First-principles data

entrance-channel complex of the gas-phase Si(CH3)3(OCH3) + HOSiH2OSiH2OH → Si(CH3)3(OSiH2OSiH2OH) + CH3OH reaction, singlet; path: proton relay through the neighboring OH; second reactant: a molecular model of a pair of neighbouring silanols; surface modeled: silica by ωB97X-D3(BJ) → Mayer bond order of the shorter H-O bond formed in the reaction 0.06, H–O bond length (longer bond formed by the reaction) 3.13 Å, Mayer bond order (MBO) of the longer H–O bond made in the reaction 0.00